First-principles data

Compound; System; Theory; Remark; 298 K reaction enthalpy [kJ mol⁻¹]
gas-phase oxidative addition Rh(C2H4)2(acac) + N2H4 → Rh(C2H4)2(acac)(NH2)2; acac: acetylacetonate; PW6B95-D3(BJ)//ωB97X-D3(BJ); the same calculation in ωB97M-V missed its lab check on transition metals' reaction enthalpies; 25.7
exchange reaction CoCl2(g) + Zn(C2H5)2(g) → Co(C2H5)Cl(g) + Zn(C2H5)Cl(g); -; PBE0-D3(BJ)//ωB97X-D3(BJ); not checked against measurements; -2.7
the gas-phase ligand exchange Si(CH3)3(N(CH3)2) + SiCl(CH3)3 → SiCl(CH3)2(N(CH3)2) + Si(CH3)4; -; PW6B95-D3(BJ)//ωB97X-D3(BJ); not checked against measurements; -8.9
gas-phase metathesis (C5H5)Ru(CO)₂(C₂H₅) + GeH4 → (C5H5)Ru(CO)₂H + GeH3CH2CH3; -; PBE0-D3(BJ)//ωB97X-D3(BJ); not checked against measurements; -51.7